Within r2SCAN, Ti3MoGa2C2 (space group P3m1) is found to have a permittivity at 633 nm (ε1) of 6.5 and a permittivity at 633 nm (ε2) of 19. Zr5Ge3 (space group P63/mcm) was studied in r2SCAN, where its permittivity at 633 nm (ε1) equals 3.3 and its permittivity at 633 nm (ε2) equals 23. Within r2SCAN, Mo4ZnGeC2 (space group P-6m2) is found to have a permittivity at 633 nm (ε1) of 1.4 and a permittivity at 633 nm (ε2) of 22. Au5Ag4Pd (space group P4/mmm) was studied in r2SCAN, where its permittivity at 633 nm (ε1) equals -13 and its permittivity at 633 nm (ε2) equals 7.8.